compound & method & remark & result \\
\hline
Mo(PF3)6(g) + 9 CH3OH(g) → Mo(s) + 9 CO(g) + 6 PH3(g) + 18 HF(g) & rev-vdW-DF2 & this method missed its lab check, putting depositions too far uphill & thermodynamic driving force as ΔG of reaction at 400 °C, each gas at 1 bar -0.13 eV \\
reaction Mo(PF3)6(gas) + 2 SiH3CH3(gas) ⟶ MoSi2(solid) + 6 PF3(gas) + 2 H2(gas) + 2 CH4(gas) & RPBE//rev-vdW-DF2 & this method missed its lab check, putting depositions too far uphill & thermodynamic driving force as ΔG of reaction at 200 °C, each gas at 1 bar -5.45 eV; thermodynamic driving force as ΔG of reaction at 300 °C, each gas at 1 bar -6.46 eV; thermodynamic driving force as ΔG of reaction at 400 °C, each gas at 1 bar -7.45 eV \\